Calculated properties

We ran r²SCAN with HSE06 band edges on a Eu-on-Zn substitution (Eu_Zn) in monoclinic ZnMg2S3 (Cc, no. 9) and found that its zero-phonon line for electron capture in charge state +1 is 2.82 eV, its dFC (electron capture, initial charge state +1) is 0.24 eV, its average phonon energy for electron capture in charge state +1 is 40 meV, its lower bound on the Huang–Rhys factor S for electron capture in charge state +1 is 6.1, its classical energy barrier to non-radiative electron capture by the defect in charge state +1 is 6.77 eV and its emission maximum assuming radiative electron capture by a center of charge +1 is 2.57 eV.
We ran r²SCAN with HSE06 band edges on a Cs-site vacancy (V_Cs) in orthorhombic cesium sulfate (Cs2SO4) (Pnma, no. 62) (site 4c at 0.33 0.25 0.91) (remark: further charges may be stable) and found that its zero-phonon line for electron capture in charge state 0 is 5.43 eV, its dFC (electron capture, initial charge state 0) is 1.28 eV, its average phonon energy for electron capture in charge state 0 is 78 meV, its classical energy barrier to non-radiative electron capture by the defect in charge state 0 is 3.34 eV, its emission maximum assuming radiative electron capture by a center of charge 0 is 4.14 eV and its spectral width of the emission at T = 300 K (e⁻ capture, initial q = 0) is 0.78 eV.